Compound; Symmetry; System; Functional; Remark; Result
orthorhombic In₂GaAl₃Sb₆; Pmm2; germanium incorporated on the aluminum sublattice (GeAl) (site 1 of 2), 1 in 6; r2SCAN; -; computed HOMO-LUMO energy gap ΔEHL 0.000 eV
triclinic Pb₆SSe₄Te; P1; neutral lithium at an interstitial site (Liᵢ), 36-atom cell; PBEsol; -; "computed HOMO-LUMO energy gap ΔEHL 0.000 eV; computed width of the largest electronic gap close to EF 0.244 eV"
orthorhombic Cd₅ZnSe₅Te; Pmm2; gallium incorporated on the cadmium sublattice (GaCd) (site 5 of 5), 1 in 10; PBEsol; -; computed HOMO-LUMO energy gap ΔEHL 0.000 eV
orthorhombic ScPdP; Pnma; -; HSE06; -; computed HOMO-LUMO energy gap ΔEHL 0.000 eV
rhombohedral InAlPSb; R3m; magnesium incorporated on the indium sublattice (MgIn) (next to 4 Sb), 1 in 8; PBEsol; -; computed HOMO-LUMO energy gap ΔEHL 0.000 eV
trigonal ordered MoS₁.₇₅Te₀.₂₅; P3m1; neutral sulfur vacancy (VS) (site 4 of 7), 36-atom cell; MN12-SX; -; computed HOMO-LUMO energy gap ΔEHL 0.049 eV
cubic Ba₄PbSn₃O₁₂; Im3̄m; -; HSE06; -; computed HOMO-LUMO energy gap ΔEHL 1.583 eV
monoclinic In₃GaAl₄P₈; Pm; neutral phosphorus vacancy (VP) (site 2 of 8), 32-atom cell; PBEsol; -; computed HOMO-LUMO energy gap ΔEHL 0.000 eV
rhombohedral InGa₆P₇; R3m; zinc incorporated on the gallium sublattice (ZnGa) (site 1 of 6), 1 in 18; r2SCAN+rVV10; -; computed HOMO-LUMO energy gap ΔEHL 0.000 eV
rhombohedral CdZn₆S₇; R3m; bismuth incorporated on the zinc sublattice (BiZn) (site 2 of 6), 1 in 18; HSE06; -; "computed HOMO-LUMO energy gap ΔEHL 1.251 eV; total magnetization of the cell 1 Bohr magnetons; maximum local spin moment 0.367 Bohr magnetons"
tetragonal Rb₂NaLiTe₂; P4̄m2; antimony incorporated on the tellurium sublattice (SbTe), 1 in 8; evGW0@r2SCAN; -; computed HOMO-LUMO energy gap ΔEHL 1.624 eV
CuGeO₃; -; neutral copper vacancy (VCu) in a sheet, 30-atom cell; HSE12; not the ground state; "computed HOMO-LUMO energy gap ΔEHL 1.581 eV; total magnetization of the cell 3 Bohr magnetons; maximum local spin moment 0.793 Bohr magnetons"
GaP; -; selenium incorporated on the gallium sublattice (SeGa), 12.5% Se; LAK; -; computed HOMO-LUMO energy gap ΔEHL 0.000 eV
ZnMoO4; P2/c; Ge substituting for O (2-fold site), 12.5% Ge; r2SCAN; -; computed HOMO-LUMO energy gap ΔEHL 0.524 eV
hexagonal Ti₄AlN₃; P6₃/mmc; calcium incorporated on the titanium sublattice (CaTi) (3-fold site), 12.5% Ca; HSE06; -; computed HOMO-LUMO energy gap ΔEHL 0.000 eV
orthorhombic Zr₂Pt₂AlBi; Fdd2; silver incorporated on the platinum sublattice (AgPt), 1 in 8; HSE06; -; computed HOMO-LUMO energy gap ΔEHL 0.000 eV